formula, symmetry, case, functional, "r_min(Li–Ge), charge state q = 0 [Å]", "Li off-site displacement, q = 0 [Å]"
zinc-blende GeSi, F-43m, Ge-site Li, DD-RSH-CAM, 2.51, 2.25